{"compound": "AlAsS2", "space_group": "P2/c", "system": "under 3 GPa", "method": "vdW-DF3-opt2", "N(E) within ~0.2 eV of EF [states/eV per atom]": 0.162}
{"compound": "Cd2SeTe", "space_group": "Pmmn", "method": "GGA-PBEsol", "N(E) within ~0.2 eV of EF [states/eV per atom]": 0.313}
{"compound": "InPdZrMg", "space_group": "F-43m", "method": "MS-B86bl", "N(E) within ~0.2 eV of EF [states/eV per atom]": 0.424, "avg. Fermi velocity vF [10⁵ m/s]": 5.456}
{"compound": "Ti3Ru", "space_group": "Fm-3m", "method": "TPSS", "N(E) within ~0.2 eV of EF [states/eV per atom]": 0.975, "avg. Fermi velocity vF [10⁵ m/s]": 3.394, "spin polarisation of the electronic states near the Fermi level [%]": -12.07, "maximum local spin moment [μB]": 1.151}
{"compound": "U3Si", "space_group": "I4/mmm", "system": "initially C2/m", "method": "HSE06", "N(E) within ~0.2 eV of EF [states/eV per atom]": 1.109, "energy relative to the Fmmm phase [meV/atom]": 0.000}
{"compound": "WIrCu4", "space_group": "F-43m", "method": "rSCAN", "N(E) within ~0.2 eV of EF [states/eV per atom]": 0.574}
{"compound": "IrFe3", "space_group": "P4/mmm", "method": "r²SCAN", "N(E) within ~0.2 eV of EF [states/eV per atom]": 0.364, "avg. Fermi velocity vF [10⁵ m/s]": 4.690, "spin polarisation of the electronic states near the Fermi level [%]": -19.37, "arithmetic mean of the Voigt and Reuss shear moduli [GPa]": 103.8, "VRH Young's modulus [GPa]": 268.7, "elastic stiffness c11 [GPa]": 369.2}
{"compound": "Ga2WTi2", "space_group": "P4/mbm", "method": "optB86b-vdW", "N(E) within ~0.2 eV of EF [states/eV per atom]": 0.618}